First-principles data

| formula | symmetry | case | theory | remark | result |
|---|---|---|---|---|---|
| HfO2(001) (monoclinic, clean surface) | - | surface O atom (bonded to 3 Hf; 2.7 Å below the adsorbate-free surface's top heavy atom) beside intact adsorbed SiMe3(NMe2), coverage 0.95 × 10¹⁴ cm⁻² | r²SCAN on r²SCAN+rVV10 geometries | the surface is metastable, as it has a lower form; a bond of the surface opens | atoms-in-molecules (AIM) charge on O in the ground state -1.31 e; Bader charge of O with the core hole (hole charge included) -0.79 e |
| ordered inverse spinel dizinc stannate | P4122 | substitutional phosphorus impurity at the tin site | HSE06 + a hydrogenic model with r²SCAN's band mass | the host's gap may be too narrow; this method missed its lab check | (+/0) donor level above the valence band 3.28 eV; donor ionization energy (+/0) 0.03 eV |
| aqueous-phase ligand exchange [Ag(C2H3O2)(H2O)2] + C2H3O2⁻ ⇌ [Ag(C2H3O2)2(H2O)]⁻ + H2O | - | ligand, in any protonation state: acetate | r²SCAN-D4/SMD//B3LYP-D4 with 12 explicit outer waters | the same calculation in ωB97M-V/SMD missed its lab check; the method's mean absolute error on like measurements is 2.9 log units | binding constant expressed as log10 K at 25 °C 0.2 |
| S3SeZn4 | P-43m | interstitial ruthenium atom, alloy with ordered site occupancies | r2SCAN | - | Bader charge of the Ru atom in charge state +2 0.50 e; Bader charge of the Ru atom in charge state +1 0.30 e; Bader charge of the Ru atom in charge state 0 0.11 e; Bader charge of the Ru atom in charge state -1 -0.11 e |
| individual Sn atom on the (110) surface of Rh | - | - | r²SCAN+rVV10 | this method missed its lab check on metal adatoms; the slab's magnetism may be an artefact | adatom adsorption energy E_ads (gas-phase atom as zero, negative if bound) -5.559 eV |
| hydroxylated monoclinic ZrO2(-111), with 4.5 bridging OH per nm² | - | surface O atom (bonded to 3 Zr, and to P of the adsorbate; 0.6 Å below the adsorbate-free surface's top heavy atom) beside reacted PCl3 (split into ClP (on O) and 2 × Cl (on Zr)), coverage 0.75 per nm² | r²SCAN+rVV10 | other products may be lower | O-Zr bond length (min) 2.34 Å; maximum O–Zr bond length 2.63 Å; O–P bond length to the adsorbate 1.63 Å |
| Al2Sc | Fd-3m | freestanding 1.69-nm-thick (110)-oriented thin film, thickness 13 atomic layers, two Al-terminated surfaces, T = 300 K, I ∥ [1-10] | RPBE on rescaled r²SCAN geometries | not checked against measurements | ballistic conductance divided by width (Gb/W) 9.19 G₀/nm; G_ballistic/A 0.416 ×10¹⁵ S/m²; ballistic conductance per unit area relative to bulk 0.780; ratio of electrical conductivity to that of the bulk for a common constant relaxation time 0.614 |
| α-cristobalite SiO2(101) with a single-silanol density of 4.9 nm⁻² | - | band of the Si-O stretch of OH bonded to Si (mixed with the motion of the slab's own bonds; bend of OH bonded to Si; the higher in wavenumber of 2 such; 2 modes per cell) at the reacting site after the step O-H* + SiMe3(OEt) → O-SiMe2(OEt)* + CH4, 1.6 nm² surface cell | r²SCAN+rVV10 | such values missed their lab check in r2SCAN+rVV10; the product may have lower forms | harmonic band position averaged over modes with intensities as weights 980 cm-1; harmonic vibrational frequency upon H-to-D isotopic substitution 949 cm-1 |
| ZrN | Fm-3m | free-standing 0.23 nm thick (100) film, 1 atomic layer, 300 K, current along [011] | RPBE on rescaled r²SCAN geometries | not checked against measurements; functionals differ widely on its moments | ballistic-limit G/W (chemical potential shift Δμ = -0.2 eV) 2.84 G₀/nm; ballistic-limit G/W (chemical potential shift Δμ = -0.1 eV) 3.37 G₀/nm; ballistic-limit G/W (chemical potential shift Δμ = +0.1 eV) 3.87 G₀/nm; ballistic-limit G/W (chemical potential shift Δμ = +0.2 eV) 4.27 G₀/nm |
| 4H-carborundum | P63mc | pair made of silicon on the carbon site and interstitial carbon, lowest-energy configuration for each charge state | r2SCAN | not checked against measurements | algebraically smallest eigenvalue of Pij, the elastic dipole tensor, in the 0 charge state (positive if the crystal expands) 14.0 eV; intermediate eigenvalue of the elastic dipole tensor in charge state 0 (positive for lattice expansion) 31.2 eV; largest principal value of the elastic dipole tensor in charge state 0 (positive for lattice expansion) 56.2 eV |
| GaN (gallium mononitride) | - | pair made of a substitutional phosphorus impurity at the nitrogen site and interstitial gallium, M_tot = 0 μ_B at q = +3, M_tot = 1 μ_B at q = +2, metastable state at q = +3 | DD-r²SCAN + one-dimensional multiphonon theory with HSE06 coupling | one charge is never the lowest (negative U); other routes probably dominate; such values missed their lab check badly, and real capture can be far faster | direct nonradiative multiphonon electron capture cross section at room temperature, initial charge state +3 7.7e-17 cm² |
| gas-phase dissociation V(NtBu)H3 → V(NtBu)H2 + H | - | - | ωB97M-V//ωB97X-D3(BJ) | not checked against measurements | bond dissociation energy at 0 K 2.21 eV |
| MgO (magnesium monoxide) | - | pair made of a substitutional gallium impurity at the magnesium site and a substitutional titanium impurity at the magnesium site, charge 0, spin 1/2, about C2v symmetry, nucleus: O with 4 Mg at 1.90 to 2.15 Å and 1 Ti at 2.05 Å, 2.05 Å from the atom with the most spin, mean of 2 alike | PBEsol on HSE06 geometries | this charge is never the stable one | ¹⁷O Fermi contact term 10.8 MHz; ¹⁷O anisotropic HFCC A_aniso (A∥ = A_iso + 2A_aniso) 2.35 MHz; eQV_zz/h at the ¹⁷O nucleus 2.77 MHz; spin density integrated over the atom's Voronoi cell 0.013 electrons |
| AlN (aluminium nitride) | - | substitutional sodium impurity at the aluminum site, charge 0, spin 1, about Cs symmetry, nucleus: Na with 4 N at 2.15 to 2.21 Å, part of the defect, 2.21 Å from the atom with the most spin | DD-PBE0 on HSE06 geometries | - | ²³Na NQCC -5.66 MHz; spin density integrated over the atom's Voronoi cell 0.058 electrons |
| Al occupying a lattice site of Si with additional H near the interface between a film of SiO2 and its Si(001) substrate | - | 3.6 Å deep in Si, measured from interface 1 | TASK | one site in one model; one charge is only metastable; the passivant doesn't stay bonded at the defect; the same calculation in HSE06 missed its lab check | trap energy ET − EV for the 0/-2 transition, referenced to the Si valence band 1.40 eV |
| OH/H-terminated Si(100)-(2×1) (one of each per dimer, all OH on the same side of the dimer row) | - | C atom (in C12H31MoN4; bonded to N and 3 C; one of 2 alike) of reacted Mo(NtBu)2(NMe2)2 (turned into C12H31MoN4 (with H from the slab, on O)), coverage 0.42 × 10¹⁴ cm⁻² | r²SCAN on r²SCAN+rVV10 geometries | the surface is metastable, as it has a lower form; other products may be lower | atoms-in-molecules (AIM) charge on C in the ground state 0.47 e; Bader charge of C with the core hole (hole charge included) -0.66 e; adsorbate Bader electron gain in the core-hole state (overstates charge transfer) 0.15; initial-state C 1s CLS range over like atoms (max − min) 0.05 eV |
| gas-phase ion-pair formation e⁻ + V(NtBu)F3 → V(NtBu)F2⁺ + F⁻ + e⁻ | - | - | r²SCAN-D4//ωB97X-D3(BJ) | not checked against measurements | thermochemical threshold Eth(0 K) 10.47 eV |
| reaction Ru(CH3)(Cp)* → Ru(Cp)* + CH3* on Ru(0001) | - | - | harmonic transition-state theory on RPBE//rev-vdW-DF2 | the barrier may be far too high, as the top wasn't joined to the reactant; no saddle, as the path falls straight to the products | lg(k_rev/s⁻¹) at 300 °C, site-normalised, unit coverages 4.2 |
| bare NiAl(110) slab | - | recoil ejection of Ni from the surface, kick along the outward normal to Ni, 4 Ni-Ni and 6 Ni-Al bonds to the surface, 0.17 Å below the highest atom, 0.92 nm² cell at 0 K | r²SCAN molecular dynamics | not checked against measurements; from the kinematics of one elastic head-on hit from behind, so not a sputtering threshold | E_min for He ions to deliver the threshold recoil 25.4 eV; E_min for Ne ions to deliver the threshold recoil 7.96 eV; E_min for Ar ions to deliver the threshold recoil 6.29 eV; E_min for Kr ions to deliver the threshold recoil 6.26 eV; E_min for Xe ions to deliver the threshold recoil 7.10 eV; electron energy Ee required to produce the threshold recoil in a head-on elastic collision 142 keV |
| Al3As4In | P-43m | substitutional niobium impurity at the indium site, alloy with ordered site occupancies | HSE06 | - | nearest-neighbour Nb–As distance, charge state +2 2.48 Å; Nb displacement from the ideal lattice site, charge state +2 0.03 Å; nearest-neighbour Nb–As distance, charge state +1 2.52 Å; Nb displacement from the ideal lattice site, charge state +1 0.02 Å; nearest-neighbour Nb–As distance, charge state 0 2.55 Å; Nb displacement from the ideal lattice site, charge state 0 0.01 Å |
| an O vacancy with added F near the interface of amorphous Al2O3 on bixbyite In2O3(001) | - | 5.2 Å into the amorphous Al2O3 from interface 1 | HSE06 | one site in one model; a nearby site is lower; a lower state of another sort isn't counted; a lower structure may be missing; the defect moves or rebonds away from this site; includes a wider rearrangement of the stack; not checked against measurements | binding energy (positive if bound) relative to interstitial F 5.2 Å into the amorphous Al2O3 (Fermi level at the VBM of bixbyite In2O3) 3.95 eV |
| BN (boron nitride) | - | primary N recoil, hexagonal BN structure, bonded to 3 B, 192-atom cell at 0 K, at r2SCAN+rVV10's lattice, kicked about 3° off [10-10], 57° from pointing at a bonded neighbour, on a line that passes 0.1 Å from the B atom 2.9 Å ahead | r²SCAN molecular dynamics | - | maximum PKA displacement at a recoil energy of 32.6 eV 2.81 Å; maximum PKA displacement at a recoil energy of 35.7 eV 2.83 Å |
| substitutional Si on an Ga site near the amorphous SiO2/amorphous InGaZnO4 interface | - | 3.0 Å into the amorphous InGaZnO4 from interface 2, at a site bonded to 4 O, Fermi level at the VBM of amorphous InGaZnO4, against Si and α-Ga | r2SCAN | one site in one model; not checked against measurements | defect formation energy in charge state +1 -4.38 eV |
| amorphous Ga-Zn oxide (Ga:Zn = 2:1) | - | Zn atom (bonded to 5 O; to 6 O without the defect; 2.43 Å from the defect) at an O vacancy (charge +2; the missing O was bonded to 2 Ga and 1 Zn; nearest metals Zn at 2.4 Å, Ga at 2.5 Å, Ga at 2.8 Å, Ga at 2.9 Å and Zn at 3.3 Å) | HSE06 on r²SCAN geometries | such values missed their lab check; a learned potential made the glass | ⁶⁷Zn C_Q 27.0 MHz |
| Hf(NMe2)4 adsorbed on bare NiO(100) | - | coverage 0.73 per nm², intact | rev-vdW-DF2//r²SCAN+rVV10 | not checked against measurements; no Hubbard U | adsorption energy E_ads (negative = exothermic) -3.04 eV |
| formation of HI* and Al* from AlI* and H* on the Al-terminated Ni2Al3 (10-11) facet | - | - | r²SCAN+rVV10//rev-vdW-DF2 | this method puts whole depositions too far uphill | ΔE_rxn (species adsorbed separately) 1.94 eV |
| near-interface O dangling-bond defect (O bonded to two Hf) with additional H in a-HfO2/monolayer MoS2 | - | a-HfO2 side of interface 1, d = 1.2 Å | r²SCAN+rVV10 | one site in one model; a lower structure may be missing; not checked against measurements | E_bind of H (isolated-atom reference, positive = stable against loss of the atom), same charge 0 with and without the atom 4.99 eV; binding energy (positive if bound) relative to a free H atom, Fermi level at the VBM of monolayer MoS2 4.99 eV; binding energy relative to a free H atom, positive if bound, Fermi level at the gap center of 1L MoS2 4.27 eV; energy released on binding a free H atom, Fermi level at the conduction band minimum of monolayer MoS2 3.40 eV |
| the reaction Ta(CH3OH)(CH3O)2N* → Ta(CH3O)2N* + CH3OH* on N-terminated ε-TaN(10-11) | - | - | harmonic transition-state theory on r²SCAN+rVV10//rev-vdW-DF2 | the same calculation in rev-vdW-DF2 missed its lab check on barriers; the barrier may be too low, as DFT didn't follow the whole path | log₁₀ of the forward rate constant kf (s⁻¹) at 200 °C 9.6; log₁₀ of the forward rate constant kf (s⁻¹) at 300 °C 10.2; log₁₀ of the forward rate constant kf (s⁻¹) at 400 °C 10.6; lg(k_rev/s⁻¹) at 300 °C, site-normalised, unit coverages 3.9 |
| clean anatase-TiO2(101) slab | - | I atom (in H2ISi; bonded to Si, and to Ti of the surface) of reacted SiH2I2 (split into H2ISi (on O and Ti) and I (on Ti)), coverage 0.86 × 10¹⁴ cm⁻² | PBEsol ΔSCF on r²SCAN+rVV10 geometries | not checked against measurements; other products may be lower | I 3d5/2 binding energy minus that of I bonded to Si in gaseous SiH2I2 -1.04 eV |
| transition state for formation of Mo(CH2CHCH2)3(SiH3) and CH3CHCH2 from Mo(CH2CHCH2)4 and SiH4 by homogeneous vapor-phase silylation | - | via the spin-singlet route | ωB97X-D3(BJ) | - | length of the developing hydrogen–carbon bond 1.68 Å; forming-bond H-C Mayer BO 0.18 |
| reaction Cu(P(CH3)3)(acac)* + H* → Cu(P(CH3)3)* + Hacac* on Al/Cu-terminated θ-CuAl2(101) | - | Hacac: acetylacetone (enol), acac: acetylacetonate | optB88-vdW//rev-vdW-DF2 | the same calculation in rev-vdW-DF2 missed its lab check; only an estimate, as no saddle converged | E_act vs. separately adsorbed reactants 0.87 eV |
| cerium-doped TiO2 in the anatase (I41/amd) structure (Ce on 3.12% of Ti sites, 9.1×10²⁰ Ce atoms per cm³) | - | neutral dopants in a periodic supercell, lattice constants fixed at the undoped r2SCAN values, -42m site symmetry | r2SCAN | not checked against measurements | average Ce nearest-neighbor distance 2.160 Å; shortest bond length around Ce 2.122 Å; d_max(Ce–NN) 2.235 Å; off-centre displacement of cerium 0.00 Å; average nearest-neighbor distance of the replaced atom in the undoped crystal 1.951 Å |